Computed values

The reaction Si-O + NH3 → Si-NH2 + H-O of one molecule with one Si-O bond in amorphous SiO2 of ordinary density, built by bond switching (at one 1.61 Å bond picked as typical, with the attacked Si bonded to 4 O, and the leaving O to 2 Si at an angle of 146° to the bond) was studied in PBE0-D3(BJ) on r²SCAN+rVV10 geometries (remark: barely checked against measurements; the glass is a bond-switching model; other bonds change too; probably about 0.2 eV too low, to judge by coupled cluster on molecules; includes the molecule's move from another atom, where it may react more easily), where its activation energy Ea from the lowest-energy pre-reaction state at the bond equals 1.94 eV.